Calculated properties

Ta_Cu substitutional defect at the Σ5(310)[001] STGB in fcc Cu, boundary area 0.20 nm² per tantalum atom, laterally clamped tension normal to the boundary at 0 K, bicrystal with 40 sites, least width 3.6 Å, boundary spacing 12 Å, clean bicrystal length as gauge length, tension counted positive by RPBE => axial stress at an applied strain of 18% 16.0 GPa, axial stress at an applied strain of 21% 16.7 GPa, axial stress at an applied strain of 22.5% 16.9 GPa